Calculated properties

RuSe2 [Pa-3], (001) surface, 9.0 Å film; DFT (r2SCAN); specific surface energy 1.05 J m⁻²
Y₂VAsO₈ [I4̄m2], (100) surface plane, d_slab = 3.5 Å; hybrid DFT (HSE06); specific surface energy 0.66 J m⁻²
La₂Cu₆P₃ [P6̄2m], (101̄0) surface plane, d_slab = 18.5 Å; hybrid DFT (HSE06) (remark: doubtful: it includes the strain energy of another functional's geometry); specific surface energy 0.94 J m⁻²
Mo2C [R-3m], (11-20) surface, 7.4 Å film; DFT (r2SCAN); specific surface energy 3.31 J m⁻²